{"compound": "TiRu3O8", "space_group": "#71", "system": "dilute limit of Si doping", "method": "r2SCAN meta-GGA", "remark": "it replaces Ti", "heat of solution at saturation [eV]": 0.83, "change of volume [Å³ per solute atom]": -7.2}
{"compound": "tau7-Fe2Al3Si3", "system": "dilute limit of Bi doping", "method": "r2SCAN meta-GGA", "remark": "it replaces Si", "heat of solution at saturation [eV]": 2.08, "change of volume [Å³ per solute atom]": 12.2}